{"compound": "clean ruthenium (0001) versus OH-terminated amorphous Al2O3 (7.2 OH/nm²)", "system": "initial uptake of isopropoxodimethylaluminium after the inhibitor acetic acid (100 Pa; a full layer wherever it stays), precursor gas at 10 Pa", "method": "transition-state theory on optB88-vdW//r²SCAN+rVV10 (no better than guessing on published processes)", "remark": "r2SCAN+rVV10 missed its lab check on sticking probabilities; first steps on ideal surfaces, not a film's selectivity; one patch of a glass that a learned potential made; the slab has a lower form; this approach missed its lab check on selectivity; uptake on Al2O3 may be too low; uptake on Ru(0001) may be too low", "log10 of the relative uptake rate on Ru(0001) versus Al2O3 at 250 °C": 5.4, "log10 of the relative uptake rate on Ru(0001) versus Al2O3 at 350 °C": 4.3}